Calculated properties

- monoclinic ZrO2, Zr-site Mg complexed with a vacant O site, charge -1, spin 1/2, on the O site with 3 Zr at a mean 2.09 Å, about C1 symmetry, nucleus: Zr with 6 O at 2.05 to 2.26 Å, 3.43 Å from the atom with the most spin: r2SCAN on HSE06 geometries (remark: hardly checked against measurements for such a metal; much of the isotropic part may be the PAW potential's error; the isotropic part is numerically unsure by about 3 MHz; the orbital term is left out, and may be large; the isotropic part lacks core polarization; in a test radical the isotropic part was over 25% off the all-electron value) ⁹¹Zr Fermi contact term A_iso -53.8 MHz
- gaseous Zr(allyl)Cl3, name: (allyl)trichlorozirconium: binary-encounter-Bethe (BEB) theory on G0W0 levels//ωB97X-D3(BJ) (remark: not checked against measurements) k_iz (Maxwellian, T_e = 2 eV) 5.3e-16 m³/s, k_iz (Maxwellian, T_e = 3 eV) 4.6e-15 m³/s, k_iz (Maxwellian, T_e = 5 eV) 3.1e-14 m³/s, k_iz (Maxwellian, T_e = 10 eV) 1.6e-13 m³/s
- a Si vacancy near the interface of Si2N2O on Si(001), 7.8 Å into the Si from interface 1, at a site bonded to 4 Si: HSE (remark: one site in one model; a nearby site is lower; a lower state of another sort isn't counted; this method missed its lab check) optical (vertical) transition level ε_opt(+1→0) above the valence band edge of Si 0.51 eV, Franck-Condon relaxation energy in charge state 0 after the vertical transition from +1 0.46 eV, configuration-coordinate difference ΔQ between the +1 and 0 charge states 6.9 amu^½ Å
- α-cristobalite SiO2(101) with 4.9 single silanols per nm², band of the antisymmetric C-H stretch of CH3 bonded to N (the lower in wavenumber of 2 such; 5 modes per cell) at the reacting site after the step La-O-H* + Hf(NMe2)4 → La-O-Hf(NMe2)3* + HNMe2 (earlier: LaCp3 binds at O-H and loses Cp as CpH, then H2O replaces the grafted group's Cp with OH, releasing CpH (twice)), 1.6 nm² cell: r2SCAN+rVV10 (remark: not checked against measurements; other bonds also changed, which the equation doesn't show; the product may have lower forms) IR intensity per cell from the dynamic dipole normal to the surface 73 km/mol
- 4H-SiC(0001), with one H on each top Si atom, after replacing 9.2 H per nm² by Cl, 0.98 nm² cell: HSE06//r2SCAN+rVV10 (remark: a rebuilt layer, which a real surface needn't reach; on the hexagonally stacked one of this polytype's two terraces; r2SCAN+rVV10 missed its lab check on level shifts) VBM of the upper half of the slab vs. vacuum -7.42 eV, LUMO energy of the top half of the slab with respect to the vacuum level -4.19 eV
- F-Ge(100) surface (2×1, 1 F on each dimer atom), etch step (*Ge)GeF3 + HCl(g) → *GeH + GeClF3(g) (HCl breaking the last Ge-Ge back bond; once the site has reacted with 2 F2), 1.28 nm² cell: RPBE//r2SCAN+rVV10 (remark: not checked against measurements; may include the relief of strain in an etched pit; other bonds change too) energy of the separated products relative to the separated reactants 0.19 eV, energy of the adsorbed products relative to the separated reactants 0.47 eV
- bare RuAl (110) substrate, Cl atom (in Cl4Ta; bonded to Ta, and to Ru of the surface) of reacted TaCl5 (split into Cl4Ta (on Al and Ru) and Cl (on Al and Ru)), coverage 1.00 per nm²: r2SCAN ΔSCF on r2SCAN+rVV10 geometries (remark: not checked against measurements; other products may be lower) ΔE_B(Cl 2p3/2) + Φ(adsorbate-free surface), relative to the average over 5 Cl bonded to Ta in gaseous TaCl5 -2.43 eV, initial-state part of the Cl 2p3/2 shift (relative to Cl bonded to Ta in gaseous TaCl5, a mean over 5 such atoms, after adding the adsorbate-free surface's work function) 0.00 eV, final-state (screening) part of the Cl 2p3/2 shift (relative to Cl bonded to Ta in gaseous TaCl5, a mean over 5 such atoms, after adding the adsorbate-free surface's work function) -2.43 eV
- stepped Nb(110) surface with a single Fe adatom at a close-packed step: transition-state theory on RPBE with PBEsol's prefactor (remark: the same calculation in r2SCAN+rVV10 missed its lab check on barriers; the adatom is metastable, as it's lower once it enters or rearranges the surface; the slab's magnetism may be an artefact) single-path hop rate of a step-attached adatom along the step foot at 25 °C 2.6e+06 s⁻¹, single-path hop rate of a step-attached adatom along the step foot at 100 °C 4.2e+07 s⁻¹, single-path hop rate of a step-attached adatom along the step foot at 250 °C 1e+09 s⁻¹, single-path hop rate of a step-attached adatom along the step foot at 400 °C 5.9e+09 s⁻¹
- a-InZnO (In:Zn = 2:1), O atom (bonded to 3 In and 1 Zn; 3.99 Å from the defect) at interstitial H (charge -1; as H on metal; nearest metals In at 1.9 Å, In at 2.0 Å, In at 2.2 Å, In at 3.0 Å and Zn at 3.3 Å): r²SCAN (remark: such values missed their lab check; a learned potential made the glass; usually not the lowest form at this charge; includes a lasting rearrangement of the glass) C_Q(¹⁷O) -3.38 MHz, quadrupolar asymmetry 0.67
- TiN(111)/m-HfO2(001)/TiN(111) stack with an interstitial F, 1.3 Å from the electrode's outer plane at interface 1, 6.3×10¹³ per cm²: LAK (remark: one site in one model; only its sign was checked against measurements) electron barrier shift (positive for an increase in effective work function) -0.07 eV
- Ru Σ7 (0001) twist GB (hcp) with Sn, one solute atom per 1.33 nm²: r²SCAN (remark: only its sign was checked against measurements) change in Griffith work of interfacial separation per solute atom (Rice-Wang, negative if embrittling), solute at the energetically preferred site on either fracture surface -1.81 eV, change in ideal work of separation per area, solute in its most stable free-surface site on either side -0.22 J/m2
- Si0.5Ge0.5(100) with Si–OH and Ge–H on every dimer, alternating sides along the dimer row, C atom (in C2H5Zn; bonded to 3 H and C) of the adsorbed product of the step O-H* + ZnEt2 → O-ZnEt* + C2H6, coverage 0.82 per nm²: r2SCAN ΔSCF on r2SCAN+rVV10 geometries (remark: not checked against measurements; one random arrangement of the alloy; the product may have lower forms) C 1s XPS binding-energy shift relative to C bonded to 3 H and C in gaseous diethylzinc (DEZ) -0.66 eV, initial-state part of the C 1s shift (relative to C bonded to 3 H and C in gaseous ZnEt2) 0.61 eV, final-state (screening) part of the C 1s shift relative to C bonded to 3 H and C in gaseous ZnEt2 -1.27 eV
- a-InZnO (In:Zn = 5:1), O vacancy with one H 2.6 Å away (charge 0; as H on metal; the missing O was bonded to 3 In; the metals nearest to the vacant site are In at 2.0 Å, In at 2.1 Å, In at 2.3 Å, Zn at 3.3 Å and Zn at 3.3 Å): HSE06 on r2SCAN geometries (remark: not checked against measurements; a learned potential made the glass; it may ionize in a larger cell; this form is never the stable one in HSE06) RMS field spread σ_B of the whole In, Ga and H EPR hyperfine pattern about its center of gravity 379.6 mT, residual In, Ga and H hyperfine-induced ESR width without the dominant nucleus (SD of the full spectrum about its centre) 49.6 mT, spin participation ratio (as a fraction of a cell of about 170 atoms) 0.042
- zinc-blende GaAs, As-site Te complexed with a H interstitial defect, in its lowest form at each charge: r²SCAN (remark: the pair may not be bound) ΔV_rel (q = +2, E_F = E_V) 28.3 Å3, relaxation volume of the defect with charge +2, electron chemical potential at the CBM 63.8 Å3, minimum dE_f/dε over defect orientations for biaxial tensile strain in the (001) plane, q = +2, E_F at the VBM -151 meV/%, largest (most positive) strain derivative of the formation energy among defect orientations, (001) biaxial tension, charge state +2, Fermi level at the valence band maximum -138 meV/%, strain derivative of the defect formation energy for uniaxial stress along [110] (tensile strain positive), charge state +2, E_F at the VBM, minimum over defect orientations -88 meV/%, upper limit over orientations of the formation energy vs. tensile strain slope, uniaxial stress along [110], charge +2, Fermi energy at the valence band edge -61 meV/%
- (0001)-oriented β-Si3N4 with 6.0 NH2 and 6.0 NH surface species per nm², band of the C-C stretch of CH bonded to two C and Hf (mixed with the bend of CH bonded to two C and Hf; C-C stretch of CH3 bonded to C; the highest in wavenumber of 3 such; one mode per cell) at the reacting site after the step N-H* + Hf(MeCp)2Me(OMe) → N-Hf(MeCp)2(OMe)* + CH4, 1.5 nm² cell: GGA-PBEsol (remark: not checked against measurements; the product may have lower forms) IR intensity per cell from the dynamic dipole normal to the surface 3.5 km/mol
- a-GaZnO (Ga:Zn = 1:2), O atom (bonded to 2 Ga and 2 Zn; to 1 Ga and 2 Zn without the defect; 2.95 Å from the defect) at interstitial H (charge -1; as H on metal; nearest metals Ga at 1.5 Å, Ga at 2.6 Å, Zn at 2.9 Å, Zn at 3.0 Å and Ga at 3.1 Å): LAK on r2SCAN geometries (remark: such values missed their lab check; a learned potential made the glass; usually not the lowest form at this charge; includes a lasting rearrangement of the glass) C_Q(¹⁷O) 2.96 MHz
- amorphous In-Ga-Zn oxide (In:Ga:Zn = 1:3:6), Ga atom (bonded to 4 O at 1.84 to 1.88 Å), defect-free, quenched sample 6: HSE06 on r2SCAN geometries (remark: such values missed their lab check; a learned potential made the glass; the sign means little, as η is near 1) ⁷¹Ga quadrupole coupling C_Q (eQV_zz/h) 14.6 MHz
- gaseous Si(OH)(OEt)3, name: triethoxy(hydroxy)silane: G0W0@ωB97X-D3(BJ)//ωB97X-D3(BJ) binding energy of occupied level 13, counted from the highest, with levels of like energy grouped 15.0 eV, binding energy of occupied level 14, counted from the highest, with levels of like energy grouped 15.7 eV, binding energy of occupied level 15, counted from the highest, with levels of like energy grouped 16.0 eV, binding energy of occupied level 16, counted from the highest, with levels of like energy grouped 16.4 eV, binding energy of occupied level 17, counted from the highest, with levels of like energy grouped 16.8 eV, binding energy of occupied level 18, counted from the highest, with levels of like energy grouped 17.3 eV
- gaseous As(OH)(OiPr)2, name: hydroxydiisopropoxyarsine: binary-encounter-Bethe (BEB) theory on G0W0 levels//ωB97X-D3(BJ) (remark: not checked against measurements) electron energy E_max at peak ionization cross section 78 eV
- Hf1 O4 Zr1 [Pc], Zr-site Al complexed with Hf-site W, polar orthorhombic phase, Hf and Zr in alternate (001) planes, charge -1, spin 1, about C1 symmetry, nucleus: Zr with 7 O at 2.04 to 2.28 Å, 3.46 Å from the atom with the most spin: PBEsol on HSE06 geometries (remark: hardly checked against measurements for such a metal; the isotropic part lacks core polarization) axial hyperfine parameter b of ⁹¹Zr (defined by A∥ = a + 2b) -0.32 MHz
- Se_N substitutional at a three-Ga-backed N dangling-bond site near a SiO2/polar-face Al0.25Ga0.75N interface, 1.1 Å into the Al0.25Ga0.75N from interface 2, the N face, (000-1), of Al0.25Ga0.75N against SiO2: r²SCAN (remark: one site in one model; the defect moves or rebonds away from this site; the same calculation in HSE06 missed its lab check) thermodynamic charge transition level ε(+2/0) referenced to the Al0.25Ga0.75N valence band maximum 0.73 eV
- the gas-phase dissociative ionization e⁻ + Co(CO)2(NO)(SMe2) → Co(CO)(NO)(SMe2)⁺ + CO + 2 e⁻: r2SCAN-D4//ωB97X-D3(BJ) (remark: not checked against measurements) thermochemical reaction threshold ΔE(0 K) 8.71 eV
- amorphous In-Ga-Zn oxide (In:Ga:Zn = 10:1:1), 6 Zn atoms, defect-free, quenched sample 6: HSE06 on r2SCAN geometries (remark: such values missed their lab check; a learned potential made the glass) absolute zinc-67 quadrupolar coupling C_Q averaged over all zinc atoms 19.1 MHz, magnitude of the ⁶⁷Zn quadrupole coupling constant C_Q averaged over the 4 atoms with 4 O nearest neighbors 20.4 MHz
- H_i in low-density a-InGaZnO4 (ρ = 5.53 g/cm³), 168-atom sample no. 7: r2SCAN + transition-state theory (remark: a learned potential made the glass; the activation energy is too high, to judge by measurements) common logarithm of the defect's effective diffusion coefficient in cm² s⁻¹, 100 °C, E_F = E_C, trapping at charge -1 included -15.4, common logarithm of the defect's effective diffusion coefficient in cm² s⁻¹, 200 °C, E_F = E_C, trapping at charge -1 included -12.4, common logarithm of the defect's effective diffusion coefficient in cm² s⁻¹, 300 °C, E_F = E_C, trapping at charge -1 included -10.5, common logarithm of the defect's effective diffusion coefficient in cm² s⁻¹, 400 °C, E_F = E_C, trapping at charge -1 included -9.1